InBAs2 (P3m1) / SOGGA11 / volume: 20 Å³/atom
Co2PdFe9 (P4/mmm) / DFT-PBEsol / volume: 11 Å³/atom